First-principles data

Compound  System  Method  Remark  Surface reaction energy ΔE, each adsorbate in its own cell [eV]
Rh(PF3)* dissociation into Rh* and PF3* on P-precovered Rh(111) (6.0 P/nm²)  surface cell area 1.01 nm²  r2SCAN+rVV10//rev-vdW-DF2  this method puts whole depositions too far uphill; the surface itself rearranges; the slab's lower magnetic state isn't used  -0.16
the reaction CHCCHCHCCH2C* → CHCCHCHC* + CH2C* on Ir(100)  -  RPBE//rev-vdW-DF2  not checked against measurements  0.14